CuWO4 (copper tungstate) (P-1, triclinic), -0.5% uniaxial strain along [010]; MACE-MPA-0 (machine-learned potential); energy relative to the unstrained cell 0.124 meV/atom; uniaxial stress, positive in tension -0.671 GPa
TeSe5 (C2, monoclinic), +0.5% biaxial strain in the (010) plane; PBEsol; energy relative to the unstrained cell 0.250 meV/atom; mean in-plane stress, positive in tension 0.367 GPa